First-principles data

Calculations on CdGa16Hg7O32 [#215] (carriers: electrons) with HSE06 with spin-orbit coupling where it matters, at 300 K yield a conduction-band DOS effective mass from HSE06 of 0.22 mₑ.